Calculated properties

formula & symmetry & case & method & remark & result & measured \\
\hline
Sc₃RuAl₃Sn₂ & #189 & - & GGA-PBEsol & without LO-TO splitting & highest optical phonon frequency at Γ 374 cm⁻¹ & - \\
Sr₂H₂O₂ClBr & #156 & - & r2SCAN+rVV10 & doubtful: it includes the strain energy of another functional's geometry & formation energy -2.35 eV/atom & - \\
Al₆P₅As & #115 & +1.6% axial strain in the [001] direction & r²SCAN & - & cell parameter a 3.875 angstrom; unit-cell parameter c 16.77 angstrom; crystallographic density Dx 2.583 g/cm^3; mean NN distance 2.384 angstrom; minimum first-shell distance around As 2.436 angstrom; longest center-to-vertex distance in the As coordination polyhedron 2.436 angstrom & - \\
LiAgZnBr₄ & #82 & - & GGA-PBEsol & - & ΘD (elastic) 129.0 K & - \\
Ba2LuTaO6 & Fm-3m & - & r²SCAN & - & volume 14.7 Å^3/atom & - \\
ThCdNAs & #166 & -0.75% axial strain in the [112̄0] direction & r²SCAN & - & wavenumber of the lowest-lying optical phonon at the Brillouin zone centre (negative if imaginary) 61.41 cm⁻¹ & - \\
Ba₅Ta₄O₁₅ & #164 & (0001)-plane biaxial strain: +2% & GGA-PBEsol & - & total (electronic + ionic) dielectric constant 62.0 & unstrained Ba5Ta4O15 (P-3m1): static permittivity 30 (ceramic, at microwave frequencies) \\
NbPdSi & P-62m & - & HSE06 & doubtful: it includes the strain energy of another functional's geometry & formation energy -0.74 eV/atom & - \\
ruthenium & - & - & HSE06 & - & D(E) averaged from about 0.2 eV below to about 0.2 eV above EF 0.577 states/eV per atom; average band velocity magnitude at EF 9.345 10⁵ m/s & - \\
CoNiAgIr & #25 & -0.5% axial strain in the [010] direction & SevenNet-l3i5 (machine-learned potential) & - & strain energy Es 0.237 meV/atom; uniaxial stress σ (positive in tension) -1.117 GPa & - \\
CdInSbS & #160 & - & GGA-PBEsol & - & calculated bandgap 0.00 eV & - \\
MgTaPt₆ & #65 & - & GGA-PBEsol & - & volume 15.3 Å^3/atom & - \\
Sr₂MgAlIn₂ & #8 & +0.75% axial strain in the [010] direction & MS-PBEl & - & D(E) averaged from about 0.2 eV below to about 0.2 eV above EF 0.409 states/eV per atom; strain energy Es 0.276 meV/atom; uniaxial stress σ (positive in tension) 0.430 GPa & - \\
In2AlAs3 & Imm2 & - & r²SCAN & - & wavenumber of the lowest-lying optical phonon at the Brillouin zone centre (negative if imaginary) 57.33 cm⁻¹; average κL at 300 K 18.59 W/(m K); mean κ_lat of the monoisotopic crystal at T = 300 K 18.62 W/(m K) & - \\
Ti₄SbN₂S & #187 & - & HSE12s & - & calculated bandgap 0.00 eV & - \\
RbLuO₂ & #194 & - & LDA & - & ε∞ (isotropic average) 3.908; long-wavelength refractive index n∞ averaged over polarisation directions 1.977; birefringence (ne − no) -0.101 & - \\